DFT results

(11-20) Sc2AuGa3 surface in P3m1, 6.5 Å thick; hybrid DFT (HSE06); calculated band-gap energy: 0.00 eV
Fe5Pt2PdNi2 in Pmmm; HSE12s; calculated band-gap energy: 0.00 eV
BaPt2Cu2Au in Cccm; SG4; calculated band-gap energy: 0.00 eV
(100) HfTaSi surface in P4/nmm, 7.6 Å thick; r2SCAN+SOC; calculated band-gap energy: 0.00 eV